DFT results

Within MACE-MPA-0 (machine-learned potential), Ag$_3$Au$_3$In$_2$ (C2) is found to have an average volume per atom of 18.9 Å³ per atom.